DFT results

Crystal  System  Functional  Remark  Result
CN on the hydroxylated (0001) face of alpha-phase Al2O3 bearing 15.3 bridging OH nm⁻²  undissociated, 0.73 molecules/nm²  rev-vdW-DF2//r2SCAN+rVV10  not checked against measurements  adsorbate binding energy Eb (more negative = stronger binding) -1.18 eV
WOI3 adsorbed on W(110)  -  r2SCAN+rVV10//rev-vdW-DF2  the same calculation in rev-vdW-DF2 missed its lab check; some starts fell apart, so it may be short-lived  adsorption energy ΔE_ads (exothermic negative) -6.83 eV; formation energy ΔEf with respect to solid tungsten and gaseous HI, H2O and H2 -7.26 eV
N2(ads) on TiN(100) with N/Ti termination  -  optB88-vdW//rev-vdW-DF2  the same calculation in rev-vdW-DF2 missed its lab check  adsorption energy ΔE_ads (exothermic negative) -0.52 eV; E_f (vs. NH3(g), H2(g)) 1.03 eV
CH3CCC(CH3)O adsorbed on CsCl-type RuSi(110) with Ru/Si termination  -  optB88-vdW//rev-vdW-DF2  the same calculation in rev-vdW-DF2 missed its lab check  adsorption energy ΔE_ads (exothermic negative) -2.62 eV; E_form (ref. CH4(g), H2O(g), H2(g)) 4.72 eV
cyclo[CH(SiCl3)CHCHCHCH] adsorbed on Si-terminated C49-TiSi2(021) (axes a < c < b)  -  optB88-vdW//rev-vdW-DF2  the same calculation in rev-vdW-DF2 missed its lab check  adsorption energy ΔE_ads (exothermic negative) -1.26 eV; ΔE_form (ref. HCl(g), SiH4(g), CH4(g), H2(g)) 2.06 eV
aniline adsorbed on hydroxylated β-Ga2O3(010), with 5.8 terminal OH and 5.8 bridging OH per nm²  undissociated, 0.73 molecules/nm²  ωB97M-V//r2SCAN+rVV10  not checked against measurements  adsorbate binding energy Eb (more negative = stronger binding) -1.25 eV
SiH4 adsorbed at bare 4H-SiC (11-20)  undissociated, 0.93 molecules/nm²  RPA@PBEsol//r2SCAN+rVV10  not checked against measurements; at best metastable, as a reacted form is lower in r2SCAN+rVV10  adsorbate binding energy Eb (more negative = stronger binding) -0.44 eV
MeNH2 adsorbed on hydroxylated anatase TiO2(001), with 4.7 terminal OH per nm²  coverage 0.78 per nm², intact  r2SCAN+rVV10  not checked against measurements; the real surface's reconstruction is left out; at best metastable, as a reacted form is lower in r2SCAN+rVV10  adsorbate binding energy Eb (more negative = stronger binding) -1.09 eV
O adatom on mixed NH2/NH3-terminated GaN(0001), 3:1 NH2:NH3 on the top Ga atoms  areal density of adsorbates: 0.95 nm⁻²  rev-vdW-DF2//r2SCAN+rVV10  not checked against measurements; the slab has an unscreened polarization field  adsorbate binding energy Eb (more negative = stronger binding) -3.20 eV; adsorption energy per half O2 molecule consumed, free O2 as reference -0.12 eV
SiHCl3/c-TaN(100), clean surface, distorted  undissociated, 0.65 molecules/nm²  r2SCAN+rVV10  this method missed its lab check; partly dissociated, with a bond stretched by over 18%; the thin slab distorts; the surface is metastable, as it has a lower form; at best metastable, as a reacted form is lower in r2SCAN+rVV10  adsorbate binding energy Eb (more negative = stronger binding) -3.04 eV
Ru(dmbd)(CO)3 adsorbed on Ru(0001) precovered with 7.5 H per nm²  1.59 nm² cell, dmbd: 2,3-dimethylbutadiene  r2SCAN+rVV10//rev-vdW-DF2  the same calculation in rev-vdW-DF2 missed its lab check on clean surfaces; a ligand is bound by another atom than usual  adsorption energy ΔE_ads (exothermic negative) -4.10 eV
HCHO(ads) on NiSi(111) with Ni/Si termination  -  RPBE//rev-vdW-DF2  the same calculation in rev-vdW-DF2 missed its lab check  adsorption energy ΔE_ads (exothermic negative) -1.61 eV; E_form (ref. CH4(g), H2O(g), H2(g)) 0.76 eV